Task: estimate the DFT (r2SCAN) result for BaO2SSn (P4/mmm) (remark: doubtful: the cell and its end members may not have kept one structure).
Answer: excess enthalpy over a mechanical mixture of Pm-3m BaSnO3 and Pm-3m BaSnS3 203.5 meV per atom